Computed values

| Crystal | Symmetry | Case | Functional | Remark | Result |
|---|---|---|---|---|---|
| rhombohedral La$_{2}$Au$_{4}$AgPb | R-3m | -1% biaxial strain in the (10-10) plane | GGA-PBE | - | DOS near E$_{F}$ (about ±0.2 eV) 0.401 states/eV per atom; ΔE vs. the undeformed cell 0.868 meV per atom; ⟨σ$_{∥}$⟩ (tension positive) -0.685 GPa |
| trigonal Ag$_{2}$PdSn | P3m1 | - | DFT-LDA | doubtful | DOS near E$_{F}$ (about ±0.2 eV) 0.392 states/eV per atom |
| cubic MoNiSi | F-43m | on the lattice of TaNiSi | GGA-PBE | - | DOS near E$_{F}$ (about ±0.2 eV) 0.850 states/eV per atom; average v$_{F}$ 1.868 10⁵ m/s; near-E$_{F}$ spin polarization 27.67 %; largest atomic spin magnetic moment 1.190 μ_B |
| orthorhombic AlB$_{3}$Sb$_{4}$ | Imm2 | - | PBE+D3(BJ) | - | DOS near E$_{F}$ (about ±0.2 eV) 0.282 states/eV per atom |
| orthorhombic NbTi$_{3}$Si$_{4}$ | Pmmm | - | r²SCAN | - | DOS near E$_{F}$ (about ±0.2 eV) 0.579 states/eV per atom |
| monoclinic Ni$_{3}$Pd | C2/m | - | WC | - | DOS near E$_{F}$ (about ±0.2 eV) 1.565 states/eV per atom; near-E$_{F}$ spin polarization -78.64 %; largest atomic spin magnetic moment 0.746 μ_B |
| Ni5Pd3 | I4/mmm | - | vdW-DF-C09 | - | DOS near E$_{F}$ (about ±0.2 eV) 1.716 states/eV per atom; near-E$_{F}$ spin polarization -79.42 %; largest atomic spin magnetic moment 0.792 μ_B |
| tetragonal Pt$_{2}$LiIn | P4/mmm | on the lattice of Pt2CuIn | GGA-PBEsol | - | DOS near E$_{F}$ (about ±0.2 eV) 0.305 states/eV per atom; average v$_{F}$ 8.182 10⁵ m/s; direction-averaged Drude plasma frequency 7.186 eV; in-plane Drude plasma frequency 6.794 eV; intraband plasma energy for polarisation parallel to the c axis 7.910 eV; directionally averaged resistivity–mean free path product 9.977 10⁻¹⁶ Ω m² |
| tetragonal Co$_{5}$Ge$_{2}$Si$_{3}$ | P4/mmm | at 8 GPa | GGA-PBE | - | DOS near E$_{F}$ (about ±0.2 eV) 0.513 states/eV per atom; near-E$_{F}$ spin polarization -26.90 %; largest atomic spin magnetic moment 0.660 μ_B |
| trigonal NbMoN$_{2}$ | P-3m1 | on the lattice of WMoN2 | GGA-PBEsol | - | DOS near E$_{F}$ (about ±0.2 eV) 0.391 states/eV per atom; average v$_{F}$ 6.165 10⁵ m/s |
| trigonal Pt$_{2}$Pd$_{3}$Ge$_{2}$Si$_{3}$ | P3m1 | - | GGA-PBEsol | - | DOS near E$_{F}$ (about ±0.2 eV) 0.398 states/eV per atom |
| rhombohedral Co$_{3}$Ag$_{3}$Sn$_{2}$ | R-3m | - | GGA-PBEsol | - | DOS near E$_{F}$ (about ±0.2 eV) 1.121 states/eV per atom; near-E$_{F}$ spin polarization -64.20 %; largest atomic spin magnetic moment 1.522 μ_B |
| delta′-NbN | P63/mmc | started as P63/mmc (form 2) | GGA-PBEsol | - | DOS near E$_{F}$ (about ±0.2 eV) 0.203 states/eV per atom; average v$_{F}$ 4.648 10⁵ m/s |
| cubic YCu | Pm-3m | - | GGA-PBE | - | DOS near E$_{F}$ (about ±0.2 eV) 0.597 states/eV per atom; average v$_{F}$ 5.738 10⁵ m/s |
| monoclinic Zr$_{2}$TiPdSi$_{4}$ | Pm | -1.2% biaxial strain in the (001) plane | GGA-PBE | - | DOS near E$_{F}$ (about ±0.2 eV) 0.565 states/eV per atom; ΔE vs. the undeformed cell 2.624 meV per atom; ⟨σ$_{∥}$⟩ (tension positive) -2.214 GPa |
| Ge$_{3}$S$_{2}$Te$_{3}$Se | - | 2D sheet, on the lattice of Sn3S2Te3Se | PW91 | doubtful | DOS near E$_{F}$ (about ±0.2 eV) 0.256 states/eV per atom |
| Ta2TiC3 | P-3m1 | -2.25% biaxial strain in the (11-20) plane, other dimensions held | GGA-PBE | doubtful: the average over energy may be far from the value at the Fermi level itself, and can even change the other way | DOS near E$_{F}$ (about ±0.2 eV) 0.311 states/eV per atom |
| monoclinic Si$_{4}$CSn$_{3}$ | Pm | at 1 GPa | GGA-PBEsol | doubtful: the k-mesh, or the interpolation on it, may be too coarse | DOS near E$_{F}$ (about ±0.2 eV) 0.200 states/eV per atom |
| tetragonal Ta$_{3}$Ru$_{2}$ | P4/mmm | +1% biaxial strain in the (100) plane, other dimensions held | GGA-PBE | - | DOS near E$_{F}$ (about ±0.2 eV) 0.976 states/eV per atom |
| monoclinic Pd$_{3}$IrPt$_{2}$Ge$_{3}$ | Pm | +3% biaxial strain in the (010) plane | GGA-PBEsol | - | DOS near E$_{F}$ (about ±0.2 eV) 0.387 states/eV per atom; ⟨σ$_{∥}$⟩ (tension positive) 2.907 GPa |
| orthorhombic BaB$_{3}$C$_{5}$ | Amm2 | - | r²SCAN | - | DOS near E$_{F}$ (about ±0.2 eV) 0.067 states/eV per atom |
| NiAs-type SnCu | - | -4.5% uniaxial strain along [0001] | r2SCAN+SOC | - | DOS near E$_{F}$ (about ±0.2 eV) 0.302 states/eV per atom; average v$_{F}$ 12.03 10⁵ m/s; applied uniaxial stress (σ > 0 for tension) -8.098 GPa |
| A15 Nb$_{3}$Ir | - | - | GGA-PBEsol | doubtful: the k-mesh, or the interpolation on it, may be too coarse | DOS near E$_{F}$ (about ±0.2 eV) 0.654 states/eV per atom |
| tetragonal Sr$_{2}$Ti$_{2}$Sb$_{2}$OF$_{2}$ | I4/mmm | - | LAK | - | DOS near E$_{F}$ (about ±0.2 eV) 0.411 states/eV per atom |